| crystal | space group | case | method | result |
|---|---|---|---|---|
| Pt$_{4}$Ni$_{5}$ | I4/mmm, no. 139 | - | GGA-PBEsol | volume per atom 12.6 Å³/atom |
| Sc$_{2}$Mn$_{2}$CSi$_{2}$(100) surface | I4/mmm, no. 139 | d$_{slab}$ = 9.4 Å | DFT-LDA | magnetic moment 0.37 μB per atom |
| Li2CdSb | - | (110) film, about 7 Å thick, with Mg for the outermost Cd | GGA-PBEsol | density of electronic states g(E) within roughly 0.2 eV on either side of the Fermi level 0.373 states/eV per atom |
| VWIr$_{2}$ | Imma, no. 74 | - | HISS | density of electronic states g(E) within roughly 0.4 eV on either side of the Fermi level 0.345 states/eV per atom |
| Y$_{2}$CI$_{2}$ | P$\bar{3}$m1, no. 164 | 2D form, number of layers: 1 | MS1 | VBM depth below vacuum 5.23 eV |
| SrZnO$_{2}$ | P3$_{1}$21, no. 152 | phosphorus atom occupying an oxygen lattice site, 1 of 18 replaced | HSE06 hybrid DFT | substitution energy 4.88 eV |
| Ga$_{3}$S$_{4}$ | I4$_{1}$/amd, no. 141 | cadmium atom occupying a gallium lattice site (4-fold site), 1 of 12 replaced | WC+SOC | density of electronic states g(E) within roughly 0.4 eV on either side of the Fermi level 0.232 states/eV per atom |
| Mo3Pt2N | P4132 | (001) surface, 3.4 Å film | HSE06 hybrid DFT | calculated E$_{g}$ 0.00 eV |